{"compound": "orthorhombic NaP", "space_group": "P2_12_12_1", "method": "DFT-r2SCAN", "net moment [μB per atom]": 0.00}
{"compound": "NiTe2", "space_group": "C2/c", "method": "r2SCAN+rVV10", "net moment [μB per atom]": 0.00}
{"compound": "trigonal LaAlBr", "space_group": "P-3m1", "method": "r2SCAN+rVV10", "net moment [μB per atom]": 0.00}
{"compound": "3R-AgScO2", "method": "r2SCAN+rVV10", "net moment [μB per atom]": 0.00}